{"formula": "PF2* → PF* + F* on Ru(0001)", "xc": "optB88-vdW//rev-vdW-DF2", "remark": "the same calculation in rev-vdW-DF2 missed its lab check", "activation barrier from the adsorbed reactant [eV]": 0.62}
{"formula": "reaction Mo((CH3)3CN)2(N(CH3)2)2* → Mo((CH3)3CN)(N(CH3)2)2* + (CH3)3CN* on Mo(110) precovered with 9.1 O per nm²", "case": "supercell area of 1.75 nm²", "xc": "RPBE//rev-vdW-DF2", "remark": "the layer rearranges into a higher form than its reference, and a lower one may exist; the reactant is unbound in this method, so this means little", "activation barrier from the adsorbed reactant [eV]": 0.29}